Computed values

crystal	symmetry	case	theory	remark	directionally averaged hole effective mass (harmonic mean) [m0]
CSi₅N₈	I-4, tetragonal	-1.5% [001] uniaxial strain, lateral dimensions fixed	DFT (PBEsol)	doubtful	1.422